Task: estimate the r2SCAN+rVV10 result for trigonal ZnBr$_3$Cl in P3$_1$12.
Answer: ΔH$_f$ -0.69 eV per atom

Task: estimate the HSE06 result for tetragonal ZnPt(CN)$_4$ in I$\bar{4}$m2.
Answer: theoretical minimum direct band gap 3.79 eV

Q: What does r2SCAN give for triclinic CaPoF$_6$ in P1?
A: The maximum n⁷p²/(ρv) for Brillouin scattering is 167 10⁻⁹ m² s/kg.

Task: estimate the an optimally tuned hybrid with spin-orbit coupling result for Rb3LuP2 in Ibam.
Answer: theoretical E$_g$ 1.94 eV

Q: What does HSE06 give for cubic Hf$_3$N$_4$ in I$\bar{4}$3d?
A: The ΔH$_f$ is -1.65 eV per atom.

Task: estimate the r2SCAN+D4 result for cubic Cu$_3$I$_4$ in P$\bar{4}$3m.
Answer: ΔH$_f$ -0.22 eV per atom

Q: What does r2SCAN+rVV10 give for orthorhombic Ba$_3$I$_5$Cl in Amm2?
A: The cell volume per atom is 39.1 Å³ per atom.

Q: What does r2SCAN, from the optical spectrum give for CrSi2-type HfSn$_2$ (wavelength: 633, thickness: 10)?
A: The ħω_p (Drude) is 4.68 eV.

Task: estimate the r2SCAN+rVV10 result for LaThTe in I4/mmm.
Answer: cell volume per atom 31.1 Å³ per atom

Q: What does r2SCAN+rVV10, averaged at 300 K give for MnVTe2 in R-3m?
A: The avg. m$_h$* is 1.07 m₀.

Task: estimate the HSE06 result for antiferroelectric NaCN in Pmmn.
Answer: theoretical E$_g$ 6.85 eV

Task: estimate the r2SCAN result for rhombohedral BaSn$_2$O$_3$ in R$\bar{3}$m.
Answer: calculated density 5.04 g/cm³, energy relative to competing phases 246 meV atom⁻¹ and cohesive energy 4.65 eV per atom